Simulation summary

## Ag2InGaTe2Se2 (space group Pc)
DFT-r2SCAN results
lattice thermal conductivity along the most conductive direction at 300 K (BTE, r2SCAN): 1.04 W m-1 K-1

## Co3Mn7O11 (space group P21), temperature: 300
Boltzmann equation in r2SCAN+U results
remark: without scattering by spins
r2SCAN+U direction-averaged lattice thermal conductivity κL at 300 K: 2.20 W m-1 K-1
smallest principal value of the lattice thermal conductivity tensor at 300 K from the Boltzmann transport equation with r²SCAN+U: 1.76 W m-1 K-1
ratio of maximum to minimum directional lattice thermal conductivity at 300 K from the Boltzmann transport equation with r2SCAN+U: 1.63

## SC16 GaAs
r2SCAN+rVV10 results
mass per unit volume: 5.77 g/cc
energy relative to the most stable decomposition products: 150 meV/atom
E_coh per atom: 3.34 eV per atom
density of states at the Fermi energy: 0.00 per eV per atom
lab value: GaAs (F-43m): density 5.3161 g/cm³ (298 K, given as specific gravity); GaAs (zincblende, F-43m): cohesive energy 155 kcal/mol

## Bi2O2Te (space group I4/mmm)
DFT-HSE06 results
calculated VBM–CBM gap: 0.35 eV

## Zn2AsN3 (space group Cmc21), temperature: 300
Boltzmann equation in PET-MAD, on a structure that the potential relaxed and DFT didn't results
relative coherence contribution to the lattice thermal conductivity at 300 K (BTE, machine-learned potential): 0.61 %
relative weight of the four-phonon channel in the scattering of phonons that carry heat, from MLIP-based Boltzmann transport at 300 K: 5.0 %
MLIP-BTE mean free path Λ50 at 50% thermal conductivity accumulation at 300 K: 300.1 nm
lattice thermal conductivity κa at 300 K (Boltzmann transport, ML potential): 39.72 W m-1 K-1
bb component of the lattice thermal conductivity tensor at 300 K (BTE with MLIP force constants): 40.54 W m-1 K-1
κph ∥ c (300 K, BTE, ML potential): 42.37 W m-1 K-1

## Ta2Nb6B (space group Cmcm), (010) surface
DFT-r2SCAN results
surface energy per unit area: 2.42 J m-2

## BeSiB2N4 (space group I-42m)
DFT-r2SCAN results
elastic shear modulus: 267 GPa
modulus of elasticity in tension: 620 GPa

## MgPtO3 (space group C2/m)
DFT-r2SCAN results
lattice thermal conductivity along the most conductive direction at 300 K (BTE, r2SCAN): 29.03 W m-1 K-1